formula & system & functional & remark & min. Si-Ni bond distance [angstrom] & distance from Si to its farthest bonded Ni neighbor [angstrom] & d_Si-Si [angstrom] & d(Si–N_ads) [angstrom] \\
\hline
pristine NiSi(010) in the Pnma setting with b as the smallest lattice parameter & surface Si atom (bonded to 4 Ni and Si, and to N of the adsorbate; level with the adsorbate-free surface's top heavy atom) beside intact adsorbed N2O, adsorbate coverage of 0.89 per nm² & r²SCAN+rVV10 & the thin slab distorts; the surface is metastable, as it has a lower form; at best metastable, as a reacted form is lower; a bond of the surface opens & 2.24 & 2.49 & 2.50 & 1.86 \\